Simulation summary

[PBEsol] CaLaPdZn2 (Imm2), biaxially strained by +1.2% in the (100) plane: D(E) averaged from about 0.2 eV below to about 0.2 eV above EF = 0.688 states/eV per atom, E_strain = 2.023 meV/atom, mean in-plane stress σ∥ (positive = tensile) = 1.161 GPa
[HSEsol] NaAuS3 (C2/c) (remark: without LO-TO splitting): highest-frequency Γ mode without LO–TO splitting = 468 cm^-1
[PBEsol] TaPt2Ag (P4/mmm) (remark: without LO-TO splitting): highest-frequency Γ mode without LO–TO splitting = 190 cm^-1
[r2SCAN+SOC] Ba2CuAl2 (R-3m): calculated energy gap = 0.00 eV
[HSE06] CsLaTi2O6 (C2/m): average of the 4 shortest interatomic distances from the Cs site = 2.869 Å
[r2SCAN] AgAlSiSe4 (I-4), uniaxial [001] strain of -1%: volume per atom = 24.7 Å³/atom
[r2SCAN] Al3Ni2 (Cmmm): ΔHf = -0.54 eV/atom [expt.: Al3Ni2 (P-3m1): formation enthalpy -282.42 kJ/mol (298 K)]
[r2SCAN] Mg3CdS3Se (Cm): volume per atom = 24.2 Å³/atom
[PBEsol] MgBiO3 (R3): volume per atom = 12.6 Å³/atom
[B3LYP+SOC] BePbZn2S4 (I-42m): elastic stiffness constant C33 = 60.92 GPa, elastic stiffness constant C44 = 20.81 GPa, ν (Hill average) = 0.400, longitudinal wave velocity of the polycrystalline aggregate = 4.112 km s⁻¹, transverse sound velocity vt of the polycrystalline aggregate = 1.677 km s⁻¹, θD from the mean sound velocity = 201.8 K
[WC] Ca2Pt2Ga (Immm), cell parameters taken from Ca2Pt2Sn: D(E) averaged from about 0.2 eV below to about 0.2 eV above EF = 0.450 states/eV per atom
[HSE06] Na2YBiTe2Se2 (P2/m): average distance from Se to its 6 nearest neighbors = 3.104 Å, average distance from Te to its 6 nearest neighbors = 3.095 Å
[PET-MAD-S 1.6 (machine-learned potential)] InGaAl3P5 (R3m): elastic stiffness constant C44 = 38.31 GPa, ν (Hill average) = 0.260, estimated Vickers hardness (empirical correlation) = 6.563 GPa, longitudinal wave velocity of the polycrystalline aggregate = 6.422 km s⁻¹, transverse sound velocity vt of the polycrystalline aggregate = 3.655 km s⁻¹, θD from the mean sound velocity = 435.3 K
[r2SCAN] Fe3Mo3Ge2 (R32): volume per atom = 13.9 Å³/atom
[r2SCAN] aluminium sulfide (Cc): average electronic part of the relative permittivity = 4.477, orientationally averaged refractive index in the long-wavelength limit = 2.116
[rev-vdW-DF2] Ga2Al4P3As3 (P3m1) (remark: doubtful: it includes the strain energy of another functional's geometry): ΔHf = -0.48 eV/atom